| crystal | space group | case | functional | remark | result | observed |
|---|---|---|---|---|---|---|
| TiNbCN | #123 | - | GGA-PBEsol | - | near-Fermi-level density of states (DOS, window half-width ≈ 0.2 eV) 0.389 states/eV per atom; mean magnitude of the group velocity on the Fermi surface 7.088 10⁵ m/s | - |
| tetragonal diplatinum silicide | - | (100)-oriented surface, 9.9 Å thin film | optB86b-vdW | doubtful | near-Fermi-level density of states (DOS, window half-width ≈ 0.2 eV) 0.438 states/eV per atom | - |
| Ta3NbS8 | - | As substituting for S (next to 1 Nb and 2 Ta) in a sheet, 1 in 24 | PET-OMAD-S (machine-learned potential) | - | energy of substitution 2.1 eV | - |
| CrB-type nickel monoboride | - | (001)-oriented surface, 7.4 Å thin film | SevenNet-0 (machine-learned potential) | - | γ_surf 1.8 J/m² | - |
| orthorhombic zinc monoantimonide | #61 | (010)-oriented surface, 7.8 Å thin film | DFT-LDA | - | E_vac − E_CBM 4.5 eV | - |
| Ge₃C | #187 | (112̄0)-oriented surface, 3.6 Å thin film | GGA-PBE | doubtful: it includes the strain energy of another functional's geometry | γ_surf 0.2 J/m² | - |
| calcium carbodiimide | #166 | neutral Ca interstitial (Caᵢ), 32-atom supercell, referenced to the pure elements | PET-OMat-S (machine-learned potential) | - | defect formation enthalpy ΔHf 2.0 eV | - |
| scandium indium aluminum nitride (Sc₂In₃AlN₆) | #156 | - | PET-MAD-S 1.6 (machine-learned potential) | - | E_form -0.9 eV atom⁻¹ | - |
| YSc2InN4 | I-4m2 | neutral In vacancy, 32-atom cell | GGA-PBE | doubtful | net magnetic moment of the simulation cell (spin only) 0.340 μB; maximum local spin moment 0.086 μB | - |
| Ta-Co-W compound TaCoW₂ | #216 | neutral W vacancy (V_W) (next to 4 Co and 4 W), 32-atom supercell, referenced to the pure elements | PET-OMat-S (machine-learned potential) | not the ground state | defect formation enthalpy ΔHf 2.4 eV | - |
| LiBeAs | P4/nmm | neutral H interstitial, 48-atom cell | GGA-PBE | - | maximum displacement of a host atom from its unrelaxed position 0.269 Å | - |
| indium gallium aluminum arsenide (In₂Ga₂AlAs₅) | #8 | (010)-oriented surface, 4.1 Å thin film | GGA-PBEsol | - | computed lowest direct bandgap 1.563 eV | - |
| fluorite-type cobalt disilicide | #225 | (111)-oriented surface, 9.2 Å thin film | GGA-PBE | - | near-Fermi-level density of states (DOS, window half-width ≈ 0.2 eV) 0.662 states/eV per atom | - |
| CoCuSn2 | P-3m1 | - | PET-OMat-S (machine-learned potential) | - | E_form 0.0 eV atom⁻¹ | - |
| anatase hafnium(IV) oxide | #141 | (001)-oriented surface, 7.8 Å thin film | HSE06@PBE | - | E_vac − E_CBM 1.6 eV | HfO2 (phase not stated): electron affinity 2.7 eV |
| sphalerite-type cadmium(II) telluride | - | (110)-oriented surface, 9.4 Å thin film | DFT-LDA | doubtful: it includes the strain energy of another functional's geometry | γ_surf 0.3 J/m² | - |